{"formula": "adsorbed H atom on B-precovered Mo(110), B precoverage 24.0 × 10¹⁴ cm⁻²", "case": "1.75 nm² cell", "xc": "rev-vdW-DF2", "remark": "this method missed its lab check on clean surfaces; the search may have missed a lower arrangement of the layer; the clean surface's cell may differ in width", "weakening of adsorption relative to the clean surface (positive if weaker) [eV]": -0.05}
{"formula": "gas-phase dissociative electron attachment e⁻ + AlH2(OtBu) → AlH(OtBu) + H⁻", "xc": "r2SCAN-D4//ωB97X-D3(BJ)", "remark": "not checked against measurements", "Eth (thermochemical, 0 K) [eV]": 2.71}
{"formula": "surface reaction cyclo[CCHCHCHCH]* → CHCHCHCCH* on a RuAl(100) surface terminated by Al", "xc": "rev-vdW-DF2", "remark": "this method missed its lab check", "activation energy from the adsorbed reactant [eV]": 1.89}
{"formula": "amorphous In-Zn-O with In:Zn = 1:3", "case": "O atom (bonded to 4 Zn; 2.54 Å from the defect) at an O vacancy holding one H (charge -1; as H on metal; the missing O was bonded to 4 Zn; nearest metals Zn at 1.3 Å, Zn at 1.7 Å, Zn at 1.7 Å, Zn at 2.8 Å and In at 3.3 Å)", "xc": "HSE06 on r2SCAN geometries", "remark": "such values missed their lab check; a learned potential made the glass; it may ionize in a larger cell; metals trap two of the electrons, and in HSE06 such forms are almost never as stable as charge +1; includes a lasting rearrangement of the glass", "NQCC C_Q for ¹⁷O [MHz]": -1.73}
{"formula": "P42/nmc tetragonal ZrO₂, Sc on 6.25% of cation sites, compensating O vacancies on 1.56% of O sites", "case": "clamped to the polar phase's (001) plane at -1% biaxial strain, in its own lowest orientation, one quasi-random Zr30Sc2O63 cell", "xc": "LDA", "remark": "not checked against measurements", "average ion-clamped dielectric constant ε∞": 5.53}
{"formula": "cyclopentadienyl adsorbates on platinum (111)", "case": "1.29 nm² cell", "xc": "RPBE//rev-vdW-DF2", "remark": "not checked against measurements", "ΔEf per adsorbate at 0.8 nm^-2 vs. CH₄(g) and H₂(g), mean [eV]": 5.93, "ΔEf per adsorbate at 1.6 nm^-2 vs. CH₄(g) and H₂(g), mean [eV]": 6.11, "ΔEf per adsorbate at 2.3 nm^-2 vs. CH₄(g) and H₂(g), mean [eV]": 6.20, "ΔEf per adsorbate at 3.1 nm^-2 vs. CH₄(g) and H₂(g), mean [eV]": 6.50}
{"formula": "acetic acid adsorbed on fluorinated monoclinic ZrO2(-111), with 18.0 F per nm²", "case": "coverage 0.75 per nm², intact", "xc": "HSE06-D3//r2SCAN+rVV10", "remark": "not checked against measurements; the surface is metastable, as it has a lower form; a bond of the surface opens", "E_slab+ads − E_slab − E_ads,free [eV]": -1.46}
{"formula": "wurtzite AlN", "sg": "P63mc", "case": "O on N's site next to a vacancy of Al, charge -1, spin 1/2, about C1 symmetry, nucleus: N with 3 Al at 1.86 to 1.88 Å, with the most spin", "xc": "r2SCAN on HSE06 geometries", "¹⁴N quadrupole coupling constant e²qQ/h [MHz]": 4.88, "integrated spin magnetization in the atom's Voronoi volume [electrons]": 0.741}
{"formula": "bare W(110) surface", "case": "surface W atom (bonded to 10 W, and to Ge of the adsorbate; 0.1 Å above the adsorbate-free surface's top heavy atom) beside reacted GeH4 (split into GeH (on W) and 3 × H (on W)), coverage 0.88 per nm²", "xc": "r2SCAN+rVV10", "remark": "other products may be lower", "shortest W–W bond length [Å]": 2.72, "largest bonded W–W distance [Å]": 3.19, "r(W_surf–Ge_ads) [Å]": 2.95}
{"formula": "isolated neutral Ca–Tc atom pair", "case": "lowest electronic state found, head-on collision, by centre-of-mass energy", "xc": "scalar-relativistic LDA", "remark": "not checked against measurements", "classical turning point at 1 eV [Å]": 1.684, "classical turning point at 3 eV [Å]": 1.600, "classical turning point at 10 eV [Å]": 1.453, "classical turning point at 30 eV [Å]": 1.266, "classical turning point at 100 eV [Å]": 1.018, "classical turning point at 300 eV [Å]": 0.801}
{"formula": "hydroxylated β-Ga2O3(010), with 5.8 terminal OH and 5.8 bridging OH per nm², after replacing 2.9 OH per nm² by Br", "case": "1.37 nm² cell", "xc": "HSE06//r2SCAN+rVV10", "highest occupied energy level in the top half of the slab with respect to vacuum [eV]": -7.98, "E_CBM − E_vac for the slab's top half [eV]": -3.95}
{"formula": "gas-phase dissociative electron attachment e⁻ + TiF3(NMe2) → TiF2(NMe2)⁻ + F", "xc": "r2SCAN-D4//ωB97X-D3(BJ)", "remark": "not checked against measurements; a ground state's spin is unsure", "Eth (thermochemical, 0 K) [eV]": 5.71}
{"formula": "MoCl₅* + H* -> MoCl₄* + HCl* step on the Si-terminated Mo₅Si₃(110) slab", "xc": "harmonic transition-state theory on rev-vdW-DF2", "remark": "this method missed its lab check on barriers; only an estimate, as no saddle converged; further bonds break past the saddle", "log₁₀(k1/s⁻¹), forward step, per site with θ = 1 for each adsorbed reactant, T = 200 °C": -8.4, "log₁₀(k1/s⁻¹), forward step, per site with θ = 1 for each adsorbed reactant, T = 300 °C": -4.3, "log₁₀(k1/s⁻¹), forward step, per site with θ = 1 for each adsorbed reactant, T = 400 °C": -1.4}
{"formula": "wet-etch step in which HF in water breaks the Ge-O bond of the GeO₂ cluster model GeF₃-OGe(OH)₃", "case": "3 further explicit waters, etchant at 1 mol/L, an alternative to the lowest path found, associative path", "xc": "ωB97M-V/SMD//B3LYP-D4", "remark": "this method missed its lab check; rough, as a constrained structure stands in for a saddle", "overall free-energy barrier ΔG‡ (25 °C, largest climb from the reactants or any earlier minimum) [kJ/mol]": 32.7}
{"formula": "B1-phase GaN with In occupying 41.7% of cation sites", "case": "stress-free, one quasi-random Ga28In20N48 cell", "xc": "r2SCAN+rVV10", "remark": "this method missed its lab check", "energy above the wurtzite phase [meV per formula unit]": 660.2}
{"formula": "Σ35 (513)[11-2] symmetric tilt grain boundary in rock-salt MgO", "xc": "r2SCAN", "remark": "not checked against measurements", "work of separation from the relaxed surface energies of the pristine crystal [J m⁻²]": 3.40, "work of cohesion of the perfect crystal across the grain-boundary planes [J m⁻²]": 5.86}
{"formula": "wurtzite AlN doped with 8.33% Sc on the cation sites", "case": "(0001) film at -1% biaxial strain, one quasi-random Al44Sc4N48 cell, uniform polarization reversal through the layered hexagonal structure", "xc": "PBEsol", "remark": "the same calculation in r2SCAN+rVV10 missed its lab check; real films switch at far lower fields", "intrinsic switching field from the maximum slope of the energy path, forward [MV/cm]": 36.4, "intrinsic coercive field for backward switching, from the steepest slope of the energy path [MV/cm]": 36.3}
{"formula": "amorphous InGaZnO_x (In/Ga/Zn molar ratio 1/1/2)", "case": "Zn atom (bonded to 3 O at 1.92 to 2.08 Å), defect-free, quenched sample 2", "xc": "HSE06 on r2SCAN geometries", "remark": "such values missed their lab check; a learned potential made the glass", "C_Q (e²qQ/h) of ⁶⁷Zn [MHz]": 31.5}
{"formula": "bare TiN(100)", "case": "tricarbonyl(trimethylenemethane)ruthenium adsorbed on a full inhibitor layer of 1-hexyne (bound by BuCCH → C6H9* + ½ H2; 5.6 per nm²), 1.78 nm² cell", "xc": "rev-vdW-DF2//r2SCAN+rVV10", "remark": "not checked against measurements; its electronic state is in doubt", "molecular adsorption energy (negative if bound) [eV]": -0.35}
{"formula": "OH⁻-induced splitting of SiF₃-OSi(OH)₂F (SiO₂ model cluster) at its Si–O bond under aqueous conditions", "case": "3 further explicit waters, etchant at 1 mol/L, associative path", "xc": "PBE0-D3(BJ)/SMD//B3LYP-D4", "remark": "this method missed its lab check", "overall free-energy barrier ΔG‡ (25 °C, largest climb from the reactants or any earlier minimum) [kJ/mol]": 69.2, "log10 of the pseudo-first-order Eyring rate constant per bond in s⁻¹ at 25 °C and 1 mol/L etchant": 0.7}
{"formula": "Ti", "sg": "P6₃/mmc", "case": "vacancy-mediated Al diffusion, on Ti's site, paired with a vacancy of Ti", "xc": "r2SCAN", "remark": "not checked against measurements", "in-plane migration barrier, (001) plane [eV]": 0.97, "upper bound on the 3D migration barrier [eV]": 1.17, "highest saddle-point energy for solute jumps, relative to the most stable solute–vacancy pair [eV]": 0.97, "vacancy–solute binding energy, positive for attraction [eV]": 0.02}
{"formula": "amorphous Ga-Zn-O with Ga:Zn = 1:1", "case": "O atom (bonded to 2 Ga and 1 Zn; 3.56 Å from the defect) at interstitial H (charge -1; as H on metal; nearest metals Ga at 1.6 Å, Ga at 2.2 Å, Ga at 3.0 Å, Zn at 3.1 Å and Zn at 3.3 Å)", "xc": "LAK on r2SCAN geometries", "remark": "such values missed their lab check; a learned potential made the glass; usually not the lowest form at this charge", "NQCC C_Q for ¹⁷O [MHz]": 5.06}
{"formula": "pristine Cu(111)", "case": "reaction Ru(EtCp)2 → Ru(EtCp)* + EtCp* (Ru(EtCp)2 = bis(ethylcyclopentadienyl)ruthenium) at a full inhibitor layer of benzotriazole (bound by benzotriazole → C6H4N3* + ½ H2; 4.7 per nm²), 1.48 nm² cell, gas at 10 Pa", "xc": "transition-state theory on optB88-vdW//r2SCAN+rVV10", "remark": "not checked against measurements; a surface atom is drawn up, over an unknown barrier; from a constrained structure, not a true saddle; with estimated vibrations", "Arrhenius activation energy Ea with the adsorbed state as initial state, T = 250 °C [eV]": 3.93, "decadic logarithm of the rate coefficient in s⁻¹ for reaction out of the adsorbed state at 250 °C": -24.0, "log10 of the fraction of impinging molecules that react at 250 °C": -36.0}
{"formula": "single Cu atom on freestanding pristine monolayer InSe", "xc": "rev-vdW-DF2 on r2SCAN+rVV10 geometries", "remark": "not checked against measurements; may not be converged", "Eb for penetration through the sheet, from the most stable site [eV]": 0.69}